With DFT-HSE06, we obtain for a gold interstitial in MgAl2O4 spinel in #227 (remark: a lower state may be missing; this method missed its lab check) a lowest stable charge of -1 e.
Calculations on a molybdenum interstitial in rhombohedral LaAlO3 with DFT-HSE06 (remark: a lower state may be missing; a charge may not be stable; a further charge may be stable; this method missed its lab check) yield a lowest stable charge of -2 e.
Calculations on an arsenic interstitial in clausthalite (PbSe) with DFT-HSE06 (remark: a lower state may be missing; a further charge may be stable; this method missed its lab check) yield a lowest stable charge of -1 e.
With DFT-HSE06, we obtain for an iron interstitial in HfO2 in #29 (remark: a lower state may be missing; this method missed its lab check) a lowest stable charge of -2 e.